First-principles data

Formula & Symmetry & Case & Theory & Remark & Result \\
\hline
Hf2SrBaO6 & R3m, #160 & - & LDA & - & volume 14 Å³/atom \\
Dy$_2$FeNi$_2$B$_6$ & Cmmm & - & PBE & - & lattice constant a 7.735 Å; lattice constant b 8.682 Å; lattice constant c 3.455 Å \\
hafnium(IV) oxide (HfO$_2$) & C2/m & - & r2SCAN & doubtful & hole mass (harmonic mean over directions) 4.755 m_e \\
hafnium(IV) silicate (HfSiO$_4$) & C2 & - & PBEsol & - & electron effective mass 0.65 m_e \\
K2TaNbO6 & P4/mmm & - & LDA & doubtful: it includes the strain energy of another functional's geometry & formation energy -2.9 eV/atom \\
CaCo$_2$Zn$_9$ & P6/mmm & ε$_{biax}$ = -3.6% in the (0001) plane & PBEsol & - & strain normal to the (0001) plane 7.976 % \\
gallium(III) phosphate (GaPO$_4$) & I$\bar{4}$ & - & MACE-MPA-0 (machine-learned potential) & - & lowest optical phonon at the zone centre (negative if imaginary) 124.2 cm⁻¹ \\
RbCuAlN$_2$ & P$\bar{4}$m2 & - & PET-OMat-S (machine-learned potential) & - & volume 17 Å³/atom \\
TlPbBr$_3$ & Pm$\bar{3}$m & - & revPBE+D3(BJ) & - & bulk modulus 23 GPa \\
InGa$_2$As$_3$ & I$\bar{4}$m2 & ε$_{biax}$ = -1.6% in the (001) plane & CHGNet 0.3.0 (machine-learned potential) & - & volume 26 Å³/atom \\
Co5Ni & P2/m & +0.75% biaxial strain in the (001) plane & WC & - & density of states within about 0.2 eV of the Fermi level 1.097 states/eV per atom; spin polarisation near the Fermi level -72.07 %; largest spin moment on one atom 1.710 μB \\
CsCl-type PdMn & - & - & SCAN & - & magnetic moment 0.0 μB/atom \\
SnSiGe$_2$ & P3m1 & -1.2% strain applied along the [11$\bar{2}$0] axis & PET-MAD-S 1.6+D3(BJ) (machine-learned potential) & without LO-TO splitting & highest zone-center phonon 392 cm-1 \\
InCuO & Aem2 & -1.5% strain applied along the [100] axis & r2SCAN & - & calculated band gap 0.0 eV \\
CrMoN$_2$ & P$\bar{3}$m1 & -3% (10$\bar{1}$0) biaxial strain, out-of-plane dimension fixed & PBEsol & doubtful & density of states within about 0.2 eV of the Fermi level 0.618 states/eV per atom; mean Fermi velocity 4.618 10⁵ m/s \\
calcium carbonate (CaCO$_3$) & Ama2 & under an applied pressure of 10 GPa & PBE & - & longest distance from O to its first shell of neighbours 1.293 Å; change in volume -14.64 % \\
Sn2Re2S7Se & P3m1 & - & PBE+D3(BJ) & - & volume 20 Å³/atom \\
Sr$_2$LaTaAs$_4$ & C2/m & - & PBE & - & volume 27 Å³/atom \\
KAg$_2$Cl$_3$ & Immm & - & SevenNet-l3i5 (machine-learned potential) & without LO-TO splitting & highest zone-center phonon 181 cm-1 \\
TaNbN$_2$ & Pmm2 & - & PBE & - & density of states within about 0.2 eV of the Fermi level 0.062 states/eV per atom \\
LiHTa2O6 & R3 & - & PBE0@PBE & - & calculated smallest direct gap 6.170 eV \\
ZnHgF3 & R-3c & - & PBEsol & - & volume 13 Å³/atom \\
In$_2$GaAlO$_4$ & P$\bar{3}$m1 & - & PBEsol & doubtful: the k-mesh, or the interpolation on it, may be too coarse & bulk modulus 153 GPa \\
spinel MnIn$_2$O$_4$ & - & ε$_{biax}$ = -1.5% in the (001) plane & PBE & - & density 6.179 g/cm³; mean distance to the nearest neighbour 2.115 Å; shortest distance from In to its first shell of neighbours 2.198 Å; longest distance from In to its first shell of neighbours 2.226 Å; strain normal to the (001) plane 1.716 % \\